Crystal  Symmetry  Case  Method  Remark  Electron affinity χ [eV]
CsTlCu2Cl4  I222  (010) face, 11.9 Å film  vdW-DF2  -  3.2
Ba2SeTe  Pmmn  (100) surface, 11.9 Å film  TASK  -  1.1
LiCl (lithium chloride)  F-43m  (110) face, 15.4 Å film  HSE06  -  1.3
In2AlNAs2  P3m1  (11-20) face, 3.9 Å film  r2SCAN  -  3.7
InAl3P2Sb2  P3m1  (11-20) face, 6.3 Å film  HISS+SOC  -  4.3
Cs4HgP2  R-3m  (11-20) face, 15.3 Å film  r2SCAN  -  1.5
LiTl2TiCl6  R-3  (10-10) face, 8.0 Å film  r2SCAN+rVV10  doubtful: the smearing may have much effect on the result  4.5
LaPdP  P63/mmc  (11-20) surface, 8.5 Å film  HSE06  -  2.9
CuGeSiP3  -  (010) film, about 8 Å thick (on the ordered crystal's own axes), with As for the outermost P  LDA  -  5.2
H2MnOCl2  Pnma  (100) face, 13.3 Å film  r2SCAN  -  3.0
RbMgAgTe2  I-4m2  (100) face, 11.2 Å film  r2SCAN  -  2.8
Ba2Ag2AsSb  P-6m2  (11-20) face, 4.7 Å film  PBEsol  -  2.8
half-Heusler TiRhSb  F-43m  (110) face, 4.3 Å film  HSE06  -  3.7
MgZnSe2  Pmc21  (010) surface, 21.3 Å film  WC  -  4.0
Pb4S2TeSe  -  nanosheet  LDA  doubtful  3.4
Pb7S2Se2Te3  P-1  (110) surface, 8.5 Å film  PBEsol  -  3.9
Al2BP2As  P3m1  (11-20) face, 7.4 Å film  HSE06  -  4.2
CuC3NH4I  -  neutral N vacancy in a sheet, 40-atom cell  HSE06  doubtful  4.6
SrBeSbH  P3m1  (11-20) face, 12.6 Å film  HSE06  -  2.9
Sr3SSe2  P-3m1  (11-20) face, 8.7 Å film  r2SCAN+D3(BJ)-ATM  -  1.8
CuBiO3  P21/c  (001) face, 8.4 Å film  r2SCAN  -  4.9
HgZn2Te3  Cc  (010) face, 19.8 Å film  HSEsol  -  4.0
Pb3Sn2SeTe4  I4/mmm  (110) surface, 12.6 Å film  optB88-vdW  -  3.8
VSn3SSe7  Pm  nanosheet, 2 layers  r2SCAN+D3(BJ)  -  5.9